r2SCAN ΔSCF on r2SCAN+rVV10 geometries gives a Cl atom (in Cl5W; bonded to W, and to Hf of the surface; one of 2 alike) of reacted WCl6 (split into Cl5W (on Hf and O) and Cl (on Hf)) on clean monoclinic HfO2(-111) surface (coverage 0.76 per nm²) (remark: its lab check passed, but had no case like this; other products may be lower) a core-level Cl 2p3/2 binding energy (from the vacuum level of the adsorbate-free surface, calibrated to one measured line) of 204.10 eV.